r2SCAN with HSE06 band edges gives a Se dopant on a P site in Cu$_{4}$P$_{8}$Si (I4$_{1}$/a) (16f site at (0.09, 0.14, 0.37)) an E$_{ZPL}$ (hole capture, initial charge 0) of 1.33 eV, a reorganization energy for hole capture by the q = 0 defect of 0.40 eV, a mean energy of the phonons coupled to hole capture by a centre of charge 0 of 24 meV, a lower limit of the Huang-Rhys parameter for hole capture at q = 0 of 16.3, a classical NMP hole-capture barrier (initial charge state 0) of 0.55 eV and a luminescence band maximum for radiative capture of a hole by the defect with charge 0 of 0.93 eV.
r2SCAN+rVV10 predicts that the (130) surface of HfSe3 (Cmcm) (ending in Se over Se (out of HfSe), Hf (out of HfSe), Se and Se, from the bulk band edges) has an ionization energy of 5.2 eV.
r2SCAN+rVV10 predicts that the CaF$_{8}$Sb$_{2}$ (110) surface (C2/m) (F-terminated, with F and Sb beneath, from the bulk band edges) has an ionization energy of 6.5 eV.
HSE predicts that Ni$_{\mathrm{i}}$ migration in Ge (germanium) (diamond-cubic, charge state 0) has a migration energy for three-dimensional diffusion of 0.31 eV.
r2SCAN with HSE06 band edges predicts that a vacant F site in F$_{6}$Rb$_{2}$Th (P$\bar{6}$2m) (Wyckoff site 3g, x = 0.67, y = 0, z = 0.5) (remark: further charges may be stable) has an emission FWHM at 300 K for hole capture in charge state 0 of 0.67 eV.
HSE gives the random-alloy phase of Mo$_{x}$W$_{1-x}$Se$_{2}$ (x = 0.361) (P6$_{3}$/mmc) an energy gap E$_{g}$ (VBM → CB at K) of 1.65 eV.
r2SCAN+rVV10 gives the Rb$_{2}$Se$_{2}$Te (110) surface (Cmc2$_{1}$) (Rb-terminated, with Se and Te beneath) an E$_{surf}$ of 0.3 J/m2.
r²SCAN predicts that the (001) surface of MgP4 (P21/c) (ending in half a plane of Mg over P) has an E$_{CBM}$ − E$_{SS}$ (lowest unoccupied surface state) of 0.44 eV and an isotropic part of the surface stress tensor (positive for tension) of -0.1 N/m.